Simulation summary

We ran HSE on Mo2Ru2CN (Imm2) and found that its electronic density of states near the Fermi level (within about 0.2 eV) is 0.505 states/eV per atom. We ran HSE on CuPdAsSe (P4/nmm) and found that its formation energy is -0.12 eV atom⁻¹. When SnPb₇Te₈ (Fm3̄m) is calculated with LDA (remark: doubtful: it includes the strain energy of another functional's geometry), the formation energy is -0.33 eV atom⁻¹. Experimentally, unstrained Ni3Al (L12, Pm-3m) has a saturation moment per atom of 0.0575 μB. When gamma′-trinickel aluminide (Pm3̄m) (biaxially strained by +3.6% in the (110) plane) is calculated with HSE, the net spin moment is 0.32 Bohr magnetons per atom. When BeHgCdO3 (Imm2) is calculated with LMBJ, the directionally averaged hole effective mass (harmonic mean) is 0.787 m_e. We ran optB88-vdW on Pt₅Rh (C2/m) and found that its volume is 15.5 Å³/atom. When Be₂Si₂PSb₃ (C2) is calculated with GGA-PBEsol (remark: doubtful), the ε(0) is 14.0. When BeSrSbH (P3m1) (uniaxial strain ε = -1.5% along [0001]) is calculated with HSE (remark: without LO-TO splitting), the highest phonon wavenumber at q = 0 (without LO–TO splitting) is 1525 cm^-1.